rev-vdW-DF2 run on SiF2 adsorbate on Ir(111) finished: shortest adsorbate-to-substrate Si–Ir bond distance = 2.35 Å, length of the F–Si bond in the adsorbed state = 1.61 Å
r2SCAN+rVV10 run on tellurium-doped ZrO2 in the polar Pca2_1 phase, Te on 3.12% of cation sites, zero stress, single Zr31TeO64 SQS, lowest-energy unconstrained switching path found, 32 f.u. reversed (remark: not checked against measurements) finished: polarization reversal barrier = 46.0 meV per formula unit
rev-vdW-DF2 run on Ni_W defect 2.2 Å below the W(110) surface (remark: this method missed its lab check on pure metals) finished: ΔE_subst with ferromagnetic Ni(s) as source and W(s) as sink = 0.94 eV, energy of segregation from the corresponding site 4.4 Å deep to this site (negative if favorable) = -0.13 eV
DFT (PBEsol) run on hexagonal GdAlO3 with 4H stacking, vanishing stress tensor (remark: not checked against measurements; the 4H hexagonal cell's phonons weren't tested) finished: energy relative to perovskite = 553.5 meV per formula unit
r2SCAN+rVV10 run on In-substituted wurtzite AlN (16.7% cation-site substitution), (0001) film, -3% biaxial strain, one Al40In8N48 SQS, lowest-barrier unconstrained switching path found, 48 f.u. (remark: not checked against measurements) finished: polarization reversal barrier = 110.4 meV per formula unit
HSE06 on r2SCAN geometries run on non-crystalline InGaZnO4, Zn atom (bonded to 4 O; 3.68 Å from the defect) at interstitial H (charge -1; as H on metal; nearest metals Zn at 1.7 Å, Zn at 1.7 Å, Zn at 2.6 Å, Zn at 2.8 Å and Zn at 3.3 Å) (remark: such values missed their lab check; a learned potential made the glass; usually not the lowest form at this charge; includes a lasting rearrangement of the glass) finished: QCC C_Q for Zn-67 = -21.1 MHz
ωB97M-V/C-PCM//B3LYP-D4 run on SiH(SiH3)2-SiH3 + HF2⁻ + NH4⁺ (aqueous Si–Si cleavage, Si cluster model), associative reaction path, 1 M etchant as a preformed complex, 3 added explicit waters (remark: this method missed its lab check) finished: ΔG(separated reactants → reactant complex) at 25 °C = 35.4 kJ/mol, G_rel of the 1st TS (forming Si–F bond, 25 °C, zero at separated reactants) = 91.4 kJ/mol, ΔGIM relative to the sum of the isolated reactants (adduct intermediate, T = 25 °C) = 78.5 kJ/mol, TS2 free energy relative to the sum of the isolated reactants (Si-Si breaking, transfer of 2 H, T = 25 °C) = 131.5 kJ/mol, Gibbs free energy change from the separated reactants to the product complex at 25 °C = -42.0 kJ/mol
RPBE//rev-vdW-DF2 run on reaction Al(Me-amd)(C2H5)* → Al(C2H5)* + Me-amd* on Al-terminated θ-CuAl2(001), Me-amd: N,N'-dimethylacetamidinate (remark: the saddle has no imaginary mode on a rigid slab; DFT didn't follow the whole path) finished: forward activation barrier from the adsorbed reactant = 0.94 eV
CCSD(T)//ωB97X-D3(BJ) run on gas-phase oxidative addition of N2H4 to PtCl2(CO) to form Pt(NH2)2Cl2(CO) (remark: the same calculation in ωB97M-V missed its lab check on activation energies; spin-contaminated; its basis overbinds saddles with such heavy atoms, so the barrier is probably too low) finished: H(TS) − H(separated reactants) at 298 K on the singlet (S = 0) surface = 20.2 kJ/mol
ωB97X-D3(BJ) run on gaseous FeCl2(CO)2, name: dicarbonyldichloroiron finished: stockholder (Hirshfeld) charge on Fe = 0.27 e, q_Hirshfeld per Cl atom = -0.29 e, Hirshfeld charge on each CO ligand = 0.16 e, Fe Hirshfeld spin population = 3.55, Hirshfeld atomic spin population of each Cl = 0.19, spin population of each coordinated CO from Hirshfeld analysis = 0.04
LAK run on orthorhombic IrSi, DFT-r2SCAN optimised structure, b0 < a0 < c0 (remark: the lattice has imaginary phonons at 295 K in one or more functionals) finished: specific Sharvin conductance, (001) plane = 0.308 ×10¹⁵ S/m², specific Sharvin conductance, (100) plane = 0.182 ×10¹⁵ S/m², specific Sharvin conductance, (010) plane = 0.685 ×10¹⁵ S/m², specific Sharvin conductance, (110) plane = 0.597 ×10¹⁵ S/m², specific Sharvin conductance, (101) plane = 0.235 ×10¹⁵ S/m², specific Sharvin conductance, (011) plane = 0.634 ×10¹⁵ S/m²
ωB97M-V/C-PCM//B3LYP-D4 run on rupture of the silicon–carbon bond of the low-k organosilicate model compound Si(OSiH3)2(OH)-CH3 by the OH⁻ anion in an aqueous medium, 3 added explicit waters, c(etchant) = 1 mol/L, along the associative path (remark: this method missed its lab check) finished: Gibbs free energy barrier at 25 °C (largest rise from the reactants or any preceding minimum) = 132.5 kJ/mol, common logarithm of the transition-state theory (TST) rate per bond per second in 1 molar etchant at 25 °C = -10.4
DFT (r2SCAN) run on germanium-doped ZrO2 in the polar Pca2_1 phase, Ge on 9.38% of cation sites, fully relaxed, single Zr29Ge3O64 SQS (remark: not checked against measurements; the polar phase is strongly distorted; uncertain, as one strain is very soft) finished: Hill-averaged bulk modulus = 178 GPa, Hill shear modulus, GH = 66 GPa
DFT (r2SCAN) run on GaP (space group F-43m), Sn substituting for Ga at the Ga-core Lomer edge dislocation, Burgers vector 1/2⟨110⟩, line along ⟨110⟩, glide plane (001), core structure: 5/7 ring, one defect per 15.4 Å of line (remark: the crystal between the cell's cores is strongly sheared) finished: nearest-neighbour distance of Sn in the bulk, charge state +1 = 2.5 Å, Löwdin charge of Sn in the bulk, charge state +1 = 0.58 e
scalar-relativistic Hartree-Fock run on an isolated pair of neutral As and Cd atoms, lowest electronic state found, relative to the separate atoms (remark: not checked against measurements) finished: potential energy of interaction with the atoms 0.7 Å apart = 759.6 eV, potential energy of interaction with the atoms 0.8 Å apart = 472.2 eV, potential energy of interaction with the atoms 0.9 Å apart = 295.1 eV, potential energy of interaction with the atoms 1 Å apart = 182.6 eV, potential energy of interaction with the atoms 1.1 Å apart = 114.5 eV, potential energy of interaction with the atoms 1.2 Å apart = 73.48 eV
r2SCAN + Boltzmann transport with a constant mean free path run on Be4B (space group P4/nmm), r2SCAN structure (remark: this method missed its lab check; so anisotropic that a polycrystal's value can lie far from the mean) finished: low-field Hall coefficient R0 for H ∥ a at T = 295 K = 1.33 ×10⁻¹⁰ m³/C, low-field ordinary Hall coeff. (295 K, B ∥ c, n-type negative) = -0.571 ×10⁻¹⁰ m³/C, directionally averaged low-field Hall coefficient R0 at T = 295 K = 0.700 ×10⁻¹⁰ m³/C
LAK on r2SCAN geometries run on amorphous indium-gallium oxide (1:2 In:Ga), Ga atom (bonded to 4 O; 3.91 Å from the defect) at interstitial H (charge -1; as H on metal; nearest metals In at 1.9 Å, In at 1.9 Å, Ga at 2.7 Å, Ga at 2.8 Å and Ga at 3.3 Å) (remark: such values missed their lab check; a learned potential made the glass; usually not the lowest form at this charge) finished: ⁷¹Ga quadrupole coupling C_Q (eQV_zz/h) = 13.6 MHz
DFT (LDA) run on perovskite SrTiO3 with 2 Ba for Sr in 8 formula units, one quasi-random cell, stress-free, space group Cm, pseudocubic axes a ≤ b ≤ c, single domain at 0 K and fixed strain (remark: the same calculation in r2SCAN+rVV10 missed its lab check; seems to include a switch that may be irreversible; the cell is polar, so this may be a frozen ferroelectric's response; its symmetry isn't settled; omits the quantum motion that keeps real SrTiO3 non-polar) finished: a-axis relative permittivity between −1 and +1 MV/cm = 234, ΔPa at E = 1 MV/cm (stiffer polarity) = 14.26 μC/cm2, stored energy density ∫E dP from 0 to 1 MV/cm along a, in the stiffer sense = 5.18 J/cm³, P(1 MV/cm) − P(0) along a in the softer sense = 26.94 μC/cm2, ESD at 1 MV/cm along a (softer bias polarity) = 4.95 J/cm³
r2SCAN+rVV10 run on Co native oxide surface model: wurtzite CoO(0001), 5.7 OH/nm², all bridging, reaction [C2H3O2]* + HfCl4 → Cl* + [C2H3O2]HfCl3* at a full inhibitor layer of acetic acid (bound by AcOH + OH* → C2H3O2* + H2O; 5.7 per nm²), simulation cell cross-section 1.40 nm² (remark: not checked against measurements; in the adsorbed product the ligand only bridges to the surface) finished: reaction energy to the adsorbed products, relative to the separated reactants = -1.58 eV
LAK on r2SCAN geometries run on amorphous indium-zinc oxide (1:2 In:Zn), O atom (neighbours Zn at 2.02 Å (which has 4 O), In at 2.09 Å (6 O), In at 2.11 Å (4 O), Zn at 2.15 Å (5 O); 2.71 Å from the defect) at an O vacancy (charge +1; the missing O was bonded to 4 In; nearest metals In at 1.9 Å, In at 2.1 Å, In at 2.5 Å, Zn at 2.9 Å and In at 2.9 Å) (remark: a learned potential made the glass; it may ionize in a larger cell; this form is never the stable one in HSE06) finished: s-orbital spin population in the atom's PAW sphere = 0.007 electrons, spin-up minus spin-down p occupancy of the atom's PAW sphere = 0.056 electrons
r2SCAN ΔSCF on HSE06 geometries run on SiO2/4H-SiC(11-20) system with nitrogen incorporation, N atom (bonded to 3 Si at 1.76 to 1.79 Å; 1.8 Å from the defect's centre; 0.9 Å into the 4H-SiC from the interface) at a Si dangling bond (backed by two C and one N) (charge 0; spin moment 1 μB; 0.7 Å into the 4H-SiC from the interface) in a stack (remark: atoms' shifts narrowly missed their lab check; one small model of the interface; the mean of any spin-split line) finished: N 1s chemical shift relative to the same atom in the absence of the defect = -0.03 eV
DFT (r2SCAN) run on interstitial F in amorphous Ga-Zn oxide (Ga:Zn = 1:1), charge -1, as a fluoride ion, with F bonded to Zn at 1.95 Å, Zn at 1.97 Å, Zn at 2.43 Å (remark: a learned potential made the glass) finished: maximum harmonic wavenumber ν̃_max of the defect atoms, host held fixed = 467 cm^-1, Bader charge on that F atom = -0.79 e
RPBE//rev-vdW-DF2 run on SiCl3/C54-TiSi2(111) (Si-terminated, Si precoverage 8.8 nm⁻²), cell cross-section 1.36 nm^2 (remark: the same calculation in rev-vdW-DF2 missed its lab check on clean surfaces) finished: ΔEf (vs. HCl(g), SiH4(g), H2(g)) = -2.26 eV, adsorption energy penalty vs. the clean surface (positive = weaker binding) = -0.16 eV
DFT (r2SCAN) run on N on O's site in amorphous Ga-Zn oxide (Ga:Zn = 1:2), at an O site originally bonded to Zn at 1.96 Å, Zn at 1.97 Å, Zn at 1.99 Å, Zn at 2.00 Å (remark: a learned potential made the glass; not checked against measurements, and a related check on crystals missed; a single hole may be bound too weakly; one site in one model) finished: trap depth Ec − Et (−/0) = 0.58 eV, acceptor ionization energy (−/0) = 1.11 eV